Calculated properties

| formula | space group | functional | result | expt. |
|---|---|---|---|---|
| ScInN2 | R-3m | GGA-PBEsol | lattice constant a 3.246 Å; lattice constant c 15.53 Å; density 6.600 g/cm³; mean distance to the nearest neighbour 2.259 Å; shortest distance between two atoms 2.240 Å | - |
| SnPtS$_4$ | No. 164 | rVV10 | lattice constant a 3.679 Å; lattice constant c 10.91 Å | - |
| TiSi (titanium monosilicide) | No. 65 | r²SCAN | lattice constant a 3.651 Å; lattice constant b 4.144 Å; lattice constant c 3.808 Å; density 4.378 g/cm³; mean distance to the nearest neighbour 2.638 Å; shortest distance between two atoms 2.638 Å | TiSi (orthorhombic, Pnma): density 4.24 g/cm³ |
| MgCd$_3$Zn$_4$O$_8$ | No. 156 | GGA-PBE | lattice constant a 3.397 Å; lattice constant c 22.43 Å | - |